With r2SCAN+U, we obtain for CrThO3 [Pnma] a mean atomic volume of 13.1 Å³ per atom.